Compound & Symmetry & Theory & Cr–F nearest-neighbor distance [Å] & Ca–F nearest-neighbor distance [Å] & Cs–F nearest-neighbor distance [Å] \\
\hline
CrCaCsF$_{6}$ & Imma & r2SCAN+U & 1.90 & 2.21 & 3.10 \\